{"formula": "low-density a-InGaZnO4 (ρ = 4.75 g/cm³)", "case": "In atom (with a share of the trapped electrons; neighbours O at 2.16, 2.19 and 2.30 Å; nearest metal In at 2.90 Å; 3.25 Å from the defect) at an O vacancy holding one H (charge -1; as H on metal; the missing O was bonded to 2 In and 1 Ga; nearest metals Ga at 1.8 Å, In at 2.2 Å, Zn at 2.7 Å, Ga at 3.0 Å and In at 3.2 Å)", "xc": "r²SCAN", "remark": "not checked against measurements; a learned potential made the glass; it may ionize in a larger cell; metals trap two of the electrons, and in HSE06 such forms are almost never as stable as charge +1; without the cell's charged background, about 0.2 eV higher per unit of positive charge; with the core hole its sign may differ", "initial-state In 1s core-level binding energy shift relative to the In average in the defect-free film [eV]": 0.10, "In 1s binding energy shift in the initial-state approximation, relative to the same atom without the defect [eV]": 0.31}